Relaxed structures from a DFT study of Ga on Si's site at the perfect 60° dislocation in Si (Fd-3m)

They can include metastable forms and reference structures, such as a clean host or a free molecule. Learned potentials proposed many of the starting structures, and made any amorphous part.

The defect in the dipole's cell (GaSi575), relaxed in r2SCAN:
576
Lattice="18.2425 -18.9558 -1.0481 21.6862 18.9558 0.6063 0 0 15.3992" pbc="T T T"
Si 23.824 -0.404 -0.182
Si 25.966 0.439 -0.191
Si 17.627 -2.761 -0.064
Si 19.82 -16.202 0.008
Si 22.105 -15.404 0.02
Si 20.053 -6.72 0.049
Si 22.265 -5.923 0.048
Si 15.476 -3.597 0.004
Si 22.111 -3.556 -0.035
Si 24.322 -2.741 -0.017
Si 15.481 -15.43 0.062
Si 15.637 -13.08 0.133
Si 22.272 -13.036 0.07
Si 24.544 -12.273 0.111
Si 17.842 -12.249 0.086
Si 17.892 -9.89 0.105
Si 24.593 -9.881 0.107
Si 20.103 -9.084 0.08
Si 13.5 -6.833 0.143
Si 26.86 -6.658 0.121
Si 15.642 -5.95 0.084
Ga 29.111 -3.283 0.136
Si 11.299 -3.177 0.14
Si 13.539 -9.152 0.172
Si 26.844 -9.077 0.167
Si 29.104 -5.773 0.185
Si 11.34 -9.883 0.342
Si 10.893 -0.929 0.329
Si 31.562 -2.616 0.359
Si 32.259 -0.33 0.446
Si 9.129 -6.141 0.48
Si 38.795 -0.425 0.51
Si 34.514 0.407 0.514
Si 6.913 -6.784 0.604
Si 9.145 -3.856 0.589
Si 34.952 2.736 0.726
Si 4.994 -2.745 0.755
Si 30.79 3.838 0.892
Si 33.022 6.767 0.877
Si 5.436 -0.409 0.967
Si 7.71 0.312 1.037
Si 1.144 0.411 0.971
Si 30.807 6.122 1.002
Si 8.4 2.621 1.132
Si 28.597 9.866 1.14
Si 29.039 0.898 1.153
Si 28.639 3.148 1.34
Si 10.842 3.292 1.341
Si 10.841 5.745 1.295
Si 26.438 6.816 1.337
Si 13.085 9.06 1.314
Si 26.397 9.135 1.309
Si 24.302 13.069 1.348
Si 17.675 5.913 1.434
Si 24.293 5.937 1.398
Si 13.095 6.635 1.36
Si 19.887 6.71 1.433
Si 19.834 9.074 1.401
Si 15.341 9.864 1.374
Si 22.046 9.879 1.376
Si 22.096 12.239 1.395
Si 15.386 12.26 1.371
Si 17.662 13.022 1.412
Si 24.461 15.42 1.419
Si 15.623 2.725 1.496
Si 22.309 2.746 1.545
Si 17.832 3.547 1.516
Si 24.46 3.585 1.478
Si 17.834 15.391 1.461
Si 20.119 16.187 1.473
Si 13.976 -0.456 1.673
Si 20.539 -0.412 1.727
Si 16.115 0.388 1.662
Si 22.717 0.404 1.734
Si 27.17 -0.298 1.773
Si 18.754 -15.4 1.944
Si 18.756 -3.567 1.878
Si 14.376 -2.806 1.923
Si 20.941 -2.761 1.867
Si 16.519 -16.239 1.968
Si 18.929 -13.039 2.001
Si 21.167 -12.237 1.995
Si 21.222 -9.869 2.005
Si 16.796 -9.098 2.035
Si 23.459 -9.078 2.021
Si 16.739 -6.744 2.01
Si 23.428 -6.696 1.984
Si 18.924 -5.928 1.965
Si 25.662 -5.877 2.015
Si 12.363 -3.907 2.045
Si 25.545 -3.487 1.955
Si 27.768 -2.597 2.012
Si 14.574 -12.263 2.065
Si 14.611 -9.926 2.094
Si 27.975 -9.921 2.109
Si 30.225 -6.634 2.125
Si 12.436 -6.189 2.12
Si 32.513 -5.875 2.242
Si 10.236 -9.163 2.304
Si 32.659 -3.484 2.274
Si 31.173 0.703 2.256
Si 10.23 -6.864 2.366
Si 34.997 -2.766 2.355
Si 35.505 -0.432 2.436
Si 8.127 -2.949 2.547
Si 37.771 0.379 2.455
Si 5.866 -5.963 2.551
Si 5.941 -3.637 2.65
Si 33.951 3.612 2.666
Si 10.847 -0.896 2.774
Si 31.747 2.928 2.758
Si 34.054 5.941 2.774
Si 2.191 -0.397 2.897
Si 4.478 0.406 2.935
Si 8.569 -0.667 2.958
Si 4.953 2.743 2.994
Si 29.715 6.827 2.975
Si 29.697 9.129 3.037
Si 7.299 3.466 3.059
Si 7.42 5.857 3.092
Si 27.549 6.045 3.244
Si 9.709 6.601 3.197
Si 11.968 9.897 3.229
Si 25.308 9.935 3.226
Si 12.149 2.626 3.321
Si 14.285 5.876 3.306
Si 16.52 6.693 3.346
Si 23.189 6.729 3.321
Si 16.479 9.073 3.308
Si 23.135 9.084 3.296
Si 18.719 9.86 3.326
Si 18.771 12.23 3.334
Si 25.345 12.262 3.26
Si 21.013 13.03 3.33
Si 25.551 2.804 3.428
Si 14.397 3.494 3.384
Si 21.177 3.558 3.449
Si 27.645 3.72 3.369
Si 21.005 5.917 3.365
Si 21.193 15.391 3.389
Si 23.436 16.221 3.371
Si 12.691 0.307 3.501
Si 18.992 2.748 3.463
Si 17.221 -0.423 3.629
Si 19.386 0.4 3.623
Si 23.923 -0.391 3.684
Si 26.085 0.502 3.687
Si 15.486 -3.601 3.849
Si 22.101 -3.552 3.819
Si 17.634 -2.766 3.792
Si 24.314 -2.742 3.837
Si 19.821 -16.197 3.859
Si 15.461 -15.434 3.898
Si 22.103 -15.394 3.87
Si 22.272 -13.028 3.919
Si 17.839 -12.253 3.934
Si 20.101 -9.085 3.928
Si 20.052 -6.719 3.895
Si 15.641 -5.956 3.939
Si 22.266 -5.921 3.894
Si 11.221 -2.996 3.853
Si 15.628 -13.079 3.971
Si 24.546 -12.264 3.957
Si 17.889 -9.891 3.953
Si 24.595 -9.871 3.955
Si 26.85 -9.072 4.013
Si 13.512 -6.873 4.048
Si 26.842 -6.646 3.965
Si 29.092 -5.757 4.021
Si 29.062 -3.302 3.978
Si 13.543 -9.184 4.052
Si 11.337 -9.907 4.197
Si 31.501 -2.646 4.179
Si 32.057 -0.309 4.202
Si 9.138 -6.096 4.317
Si 34.401 0.405 4.322
Si 6.924 -6.757 4.446
Si 9.137 -3.798 4.413
Si 38.809 -0.43 4.367
Si 5.018 -2.746 4.622
Si 34.919 2.73 4.558
Si 33.012 6.741 4.735
Si 1.135 0.418 4.817
Si 30.8 3.78 4.765
Si 5.537 -0.421 4.858
Si 30.798 6.078 4.863
Si 7.881 0.291 4.974
Si 8.434 2.627 4.993
Si 28.6 9.891 4.984
Si 26.425 6.857 5.132
Si 26.394 9.168 5.129
Si 10.858 3.299 5.2
Si 10.848 5.749 5.15
Si 24.292 5.948 5.245
Si 13.1 6.633 5.214
Si 13.09 9.054 5.168
Si 15.343 9.862 5.226
Si 22.047 9.88 5.228
Si 22.097 12.241 5.247
Si 15.389 12.256 5.219
Si 24.308 13.065 5.21
Si 15.611 2.725 5.343
Si 28.715 2.979 5.325
Si 24.446 3.595 5.337
Si 17.671 5.909 5.285
Si 19.885 6.707 5.286
Si 19.834 9.073 5.253
Si 17.665 13.016 5.263
Si 17.846 15.382 5.316
Si 24.477 15.42 5.282
Si 20.125 16.184 5.326
Si 22.3 2.753 5.389
Si 17.827 3.541 5.367
Si 13.843 -0.501 5.496
Si 16.01 0.377 5.497
Si 20.548 -0.413 5.558
Si 22.713 0.409 5.55
Si 18.755 -3.571 5.733
Si 20.937 -2.761 5.72
Si 27.241 -0.323 5.677
Si 16.503 -16.235 5.81
Si 18.746 -15.403 5.792
Si 21.165 -12.24 5.847
Si 23.418 -6.702 5.834
Si 18.931 -5.93 5.816
Si 12.29 -3.739 5.808
Si 25.54 -3.505 5.793
Si 14.377 -2.81 5.76
Si 18.924 -13.042 5.851
Si 14.591 -12.277 5.921
Si 21.218 -9.871 5.855
Si 16.8 -9.097 5.886
Si 23.457 -9.083 5.872
Si 16.747 -6.741 5.86
Si 12.387 -6.064 5.936
Si 25.654 -5.889 5.872
Si 27.792 -2.642 5.863
Si 14.628 -9.951 5.954
Si 27.975 -9.913 5.959
Si 30.225 -6.609 5.978
Si 10.239 -9.146 6.144
Si 32.516 -5.869 6.087
Si 32.634 -3.477 6.117
Si 10.221 -6.843 6.205
Si 34.985 -2.758 6.186
Si 35.459 -0.42 6.245
Si 31.367 0.649 6.22
Si 37.748 0.383 6.284
Si 5.883 -5.958 6.407
Si 8.19 -2.949 6.421
Si 29.088 0.878 6.406
Si 5.987 -3.628 6.513
Si 33.994 3.62 6.53
Si 31.807 2.931 6.633
Si 34.07 5.946 6.63
Si 2.172 -0.393 6.729
Si 4.44 0.418 6.746
Si 4.952 2.75 6.835
Si 29.706 6.847 6.815
Si 8.771 -0.724 6.915
Si 7.3 3.482 6.899
Si 7.419 5.869 6.937
Si 29.7 9.146 6.877
Si 9.709 6.609 7.045
Si 27.574 3.889 7.134
Si 27.5 6.172 7.06
Si 23.14 9.088 7.147
Si 11.964 9.91 7.069
Si 25.326 9.911 7.087
Si 25.363 12.248 7.115
Si 12.152 2.594 7.181
Si 14.394 3.483 7.239
Si 14.283 5.867 7.16
Si 21.012 5.916 7.216
Si 16.516 6.688 7.197
Si 23.196 6.736 7.172
Si 16.478 9.068 7.159
Si 18.717 9.857 7.177
Si 18.769 12.226 7.186
Si 21.009 13.026 7.181
Si 21.189 15.387 7.24
Si 23.424 16.225 7.215
Si 18.994 2.748 7.313
Si 25.559 2.792 7.259
Si 21.18 3.555 7.303
Si 17.218 -0.419 7.444
Si 12.754 0.281 7.425
Si 23.82 -0.403 7.517
Si 19.395 0.4 7.453
Si 25.961 0.441 7.508
Si 17.621 -2.762 7.636
Si 19.82 -16.2 7.707
Si 22.106 -15.401 7.72
Si 20.05 -6.721 7.748
Si 22.262 -5.925 7.747
Si 15.472 -3.597 7.704
Si 22.104 -3.558 7.664
Si 24.314 -2.741 7.683
Si 15.475 -15.435 7.762
Si 15.634 -13.083 7.833
Si 22.274 -13.032 7.77
Si 17.84 -12.252 7.786
Si 24.548 -12.268 7.81
Si 17.89 -9.891 7.805
Si 24.595 -9.873 7.807
Si 20.101 -9.086 7.78
Si 13.499 -6.834 7.843
Si 26.843 -6.645 7.821
Si 15.641 -5.95 7.783
Si 29.09 -3.302 7.838
Si 11.299 -3.177 7.84
Si 13.539 -9.152 7.872
Si 26.852 -9.071 7.866
Si 29.098 -5.756 7.885
Si 11.339 -9.883 8.041
Si 31.537 -2.638 8.05
Si 10.894 -0.929 8.029
Si 32.224 -0.328 8.144
Si 9.129 -6.141 8.18
Si 38.794 -0.425 8.21
Si 34.5 0.393 8.214
Si 6.914 -6.784 8.304
Si 9.145 -3.856 8.288
Si 34.942 2.729 8.425
Si 4.997 -2.745 8.455
Si 30.791 3.839 8.591
Si 33.022 6.767 8.577
Si 5.438 -0.409 8.667
Si 7.712 0.313 8.736
Si 1.144 0.412 8.671
Si 30.807 6.124 8.701
Si 8.401 2.622 8.832
Si 28.597 9.867 8.839
Si 29.042 0.911 8.852
Si 28.637 3.159 9.041
Si 10.843 3.292 9.041
Si 10.841 5.746 8.995
Si 26.438 6.817 9.038
Si 13.085 9.063 9.014
Si 26.397 9.135 9.008
Si 24.304 13.068 9.048
Si 17.675 5.913 9.134
Si 24.293 5.939 9.096
Si 13.095 6.636 9.059
Si 19.888 6.709 9.133
Si 19.836 9.073 9.101
Si 15.342 9.864 9.074
Si 22.047 9.879 9.077
Si 22.097 12.239 9.095
Si 15.386 12.26 9.071
Si 17.662 13.021 9.111
Si 24.465 15.42 9.118
Si 15.623 2.723 9.195
Si 22.309 2.747 9.243
Si 17.831 3.547 9.216
Si 24.458 3.588 9.175
Si 17.83 15.39 9.161
Si 20.118 16.187 9.173
Si 13.976 -0.456 9.373
Si 20.536 -0.412 9.424
Si 16.115 0.387 9.362
Si 22.714 0.404 9.434
Si 27.179 -0.296 9.457
Si 18.753 -15.4 9.643
Si 18.751 -3.568 9.575
Si 25.543 -3.495 9.642
Si 14.374 -2.806 9.623
Si 20.934 -2.761 9.564
Si 16.516 -16.239 9.667
Si 18.928 -13.039 9.701
Si 21.167 -12.237 9.695
Si 21.221 -9.869 9.705
Si 16.795 -9.099 9.734
Si 23.459 -9.078 9.722
Si 16.738 -6.744 9.71
Si 23.422 -6.697 9.685
Si 18.923 -5.929 9.665
Si 25.657 -5.881 9.724
Si 12.362 -3.907 9.746
Si 27.789 -2.611 9.696
Si 14.573 -12.264 9.765
Si 14.611 -9.927 9.794
Si 27.974 -9.918 9.811
Si 30.224 -6.615 9.841
Si 12.436 -6.189 9.82
Si 32.516 -5.879 9.946
Si 10.236 -9.163 10.004
Si 32.633 -3.491 9.989
Si 34.985 -2.764 10.047
Si 31.166 0.706 9.968
Si 10.23 -6.864 10.066
Si 35.497 -0.432 10.137
Si 8.128 -2.949 10.247
Si 37.767 0.379 10.153
Si 5.866 -5.963 10.251
Si 5.942 -3.637 10.35
Si 33.95 3.611 10.367
Si 10.848 -0.896 10.474
Si 31.746 2.932 10.46
Si 34.053 5.941 10.474
Si 2.192 -0.397 10.596
Si 4.479 0.407 10.634
Si 8.57 -0.667 10.657
Si 4.954 2.744 10.693
Si 29.715 6.827 10.675
Si 29.697 9.129 10.737
Si 7.3 3.467 10.758
Si 7.421 5.859 10.792
Si 27.549 6.045 10.945
Si 9.709 6.602 10.897
Si 11.963 9.905 10.922
Si 25.308 9.935 10.927
Si 12.15 2.625 11.021
Si 14.287 5.873 11.003
Si 16.52 6.692 11.045
Si 23.19 6.728 11.021
Si 16.48 9.073 11.009
Si 23.135 9.083 10.996
Si 18.72 9.859 11.025
Si 18.772 12.229 11.034
Si 25.346 12.261 10.96
Si 21.013 13.029 11.029
Si 25.553 2.801 11.116
Si 14.398 3.492 11.083
Si 21.178 3.557 11.149
Si 27.646 3.72 11.074
Si 21.006 5.916 11.065
Si 21.196 15.391 11.086
Si 23.439 16.221 11.069
Si 12.691 0.307 11.201
Si 18.993 2.747 11.163
Si 17.222 -0.423 11.329
Si 19.386 0.4 11.323
Si 23.923 -0.39 11.379
Si 26.086 0.5 11.381
Si 15.486 -3.601 11.549
Si 22.101 -3.552 11.507
Si 17.635 -2.767 11.493
Si 24.313 -2.741 11.534
Si 19.821 -16.197 11.557
Si 15.46 -15.434 11.598
Si 22.103 -15.394 11.569
Si 22.272 -13.028 11.619
Si 17.838 -12.253 11.633
Si 20.101 -9.085 11.628
Si 20.052 -6.719 11.595
Si 15.641 -5.957 11.639
Si 22.265 -5.921 11.597
Si 11.221 -2.997 11.554
Si 15.628 -13.08 11.671
Si 24.545 -12.264 11.658
Si 17.889 -9.891 11.653
Si 24.594 -9.871 11.656
Si 26.85 -9.072 11.717
Si 13.512 -6.873 11.748
Si 26.841 -6.646 11.674
Si 29.09 -5.757 11.741
Si 29.058 -3.302 11.681
Si 13.543 -9.184 11.751
Si 11.336 -9.907 11.897
Si 31.497 -2.646 11.9
Si 32.054 -0.31 11.912
Si 9.138 -6.096 12.017
Si 34.399 0.405 12.026
Si 6.924 -6.757 12.146
Si 9.137 -3.798 12.113
Si 38.809 -0.43 12.063
Si 5.018 -2.746 12.321
Si 34.918 2.73 12.26
Si 33.012 6.74 12.435
Si 1.135 0.418 12.514
Si 30.797 3.779 12.467
Si 5.537 -0.421 12.557
Si 30.798 6.077 12.563
Si 7.88 0.291 12.674
Si 8.434 2.627 12.692
Si 28.6 9.89 12.684
Si 10.848 5.748 12.849
Si 26.425 6.856 12.833
Si 26.394 9.167 12.829
Si 10.857 3.299 12.899
Si 24.295 5.942 12.943
Si 13.1 6.631 12.907
Si 13.09 9.052 12.862
Si 15.343 9.862 12.925
Si 22.047 9.879 12.927
Si 22.097 12.24 12.947
Si 15.388 12.257 12.928
Si 24.308 13.064 12.909
Si 15.612 2.725 13.042
Si 28.716 2.969 13.028
Si 24.451 3.588 13.034
Si 17.672 5.909 12.985
Si 19.886 6.707 12.985
Si 19.834 9.073 12.953
Si 17.665 13.016 12.961
Si 17.846 15.382 13.008
Si 24.477 15.419 12.981
Si 20.125 16.184 13.018
Si 22.302 2.751 13.088
Si 17.828 3.541 13.066
Si 13.844 -0.501 13.196
Si 16.011 0.376 13.197
Si 20.551 -0.413 13.257
Si 22.717 0.408 13.251
Si 18.761 -3.57 13.431
Si 20.945 -2.761 13.417
Si 27.229 -0.323 13.36
Si 16.505 -16.235 13.509
Si 18.747 -15.403 13.491
Si 21.165 -12.24 13.546
Si 23.424 -6.7 13.536
Si 18.932 -5.929 13.516
Si 12.291 -3.739 13.508
Si 25.54 -3.496 13.479
Si 14.378 -2.81 13.46
Si 27.767 -2.621 13.547
Si 18.925 -13.042 13.55
Si 14.591 -12.277 13.62
Si 21.219 -9.871 13.555
Si 16.801 -9.096 13.585
Si 23.457 -9.082 13.573
Si 16.748 -6.741 13.56
Si 12.387 -6.064 13.636
Si 25.658 -5.883 13.581
Si 14.629 -9.951 13.654
Si 27.976 -9.916 13.661
Si 30.225 -6.63 13.693
Si 10.239 -9.146 13.844
Si 32.511 -5.864 13.792
Si 32.653 -3.468 13.837
Si 10.221 -6.844 13.905
Si 34.995 -2.761 13.878
Si 35.466 -0.421 13.946
Si 31.368 0.645 13.932
Si 37.751 0.383 13.982
Si 5.883 -5.958 14.107
Si 8.188 -2.949 14.121
Si 29.084 0.863 14.106
Si 5.985 -3.628 14.213
Si 33.993 3.62 14.231
Si 31.806 2.928 14.333
Si 34.07 5.946 14.329
Si 2.171 -0.393 14.427
Si 4.439 0.418 14.445
Si 4.951 2.749 14.534
Si 29.706 6.846 14.515
Si 8.77 -0.724 14.615
Si 7.299 3.481 14.599
Si 7.419 5.867 14.637
Si 29.7 9.146 14.577
Si 9.708 6.607 14.744
Si 27.575 3.885 14.835
Si 27.501 6.168 14.76
Si 23.14 9.085 14.846
Si 11.969 9.9 14.761
Si 25.326 9.911 14.786
Si 25.363 12.248 14.815
Si 12.152 2.594 14.88
Si 14.394 3.484 14.937
Si 14.282 5.868 14.858
Si 21.013 5.915 14.915
Si 16.516 6.688 14.896
Si 23.198 6.732 14.871
Si 16.477 9.068 14.859
Si 18.716 9.858 14.875
Si 18.769 12.227 14.886
Si 21.008 13.027 14.879
Si 21.185 15.388 14.937
Si 23.421 16.225 14.913
Si 18.996 2.747 15.013
Si 25.559 2.787 14.96
Si 21.182 3.554 15.002
Si 17.221 -0.418 15.144
Si 12.754 0.281 15.124
Si 19.398 0.399 15.153
